{"formula": "cubic Ir3Ge7", "sg": "Im-3m, cubic", "xc": "r²SCAN + SOC", "remark": "The undoped crystal's own electrons and holes change the coefficient by 10 μV/K or more up to 10²¹ per cm³ at 300 K, up to 10²¹ at 600 K and up to 10²¹ at 900 K, and the second set's often at heavier doping and lower temperature too. Those values hang on the overlap, and on giving electrons and holes the same relaxation time. HSE06 gives these bands no gap", "undoped thermopower S at 300 K with relaxation time inversely proportional to the DOS [μV/K]": -16, "undoped thermopower S at 600 K with relaxation time inversely proportional to the DOS [μV/K]": -16, "undoped thermopower S at 900 K with relaxation time inversely proportional to the DOS [μV/K]": -9}
{"formula": "rhombohedral LiAsF6", "sg": "R-3, rhombohedral", "case": "free carriers (electrons)", "xc": "r²SCAN + SOC", "Seebeck coefficient at 600 K and a carrier concentration of 1e+18 cm⁻³ [μV/K]": -607, "Seebeck coefficient at 600 K and a carrier concentration of 1e+19 cm⁻³ [μV/K]": -409, "Seebeck coefficient at 600 K and a carrier concentration of 1e+20 cm⁻³ [μV/K]": -219, "Seebeck coefficient at 600 K and a carrier concentration of 1e+21 cm⁻³ [μV/K]": -74}
{"formula": "monoclinic CrSnSe3", "sg": "P21/m, monoclinic", "case": "300 K", "xc": "r²SCAN+rVV10", "median mean free path of heat-carrying phonons [nm]": 60, "median group velocity of heat-carrying phonons [km s⁻¹]": 2.1, "median τ of heat-carrying phonons [ps]": 22}
{"formula": "tetragonal Hf2ZrPd4Sb4", "sg": "I-42m, tetragonal", "case": "300 K", "xc": "r²SCAN", "phonon frequency at which cumulative κ_lat reaches 50% of the total [1/cm]": 41, "phonon frequency at which cumulative κ_lat reaches 90% of the total [1/cm]": 94}
{"formula": "monoclinic Li3SbO4", "sg": "P2/c, monoclinic", "case": "300 K", "xc": "r²SCAN", "median mean free path of heat-carrying phonons [nm]": 36, "median group velocity of heat-carrying phonons [km s⁻¹]": 4.0, "median τ of heat-carrying phonons [ps]": 8.1}
{"formula": "La3Ga3Al2SnO14", "sg": "P321", "xc": "r²SCAN", "first moment of the normalized lanthanum partial phonon density of states [1/cm]": 125, "first moment of the normalized gallium partial phonon density of states [1/cm]": 249, "first moment of the normalized aluminum partial phonon density of states [1/cm]": 489, "first moment of the normalized tin partial phonon density of states [1/cm]": 216, "first moment of the normalized oxygen partial phonon density of states [1/cm]": 443}
{"formula": "tetragonal BiSbOS2", "sg": "P4/nmm, tetragonal", "xc": "r²SCAN+rVV10", "remark": "has imaginary modes; without LO-TO splitting", "highest Γ-point phonon frequency [1/cm]": 495}
{"formula": "monoclinic AsS2", "sg": "C2, monoclinic", "xc": "r²SCAN and r²SCAN+rVV10", "ε(0)": 9.7}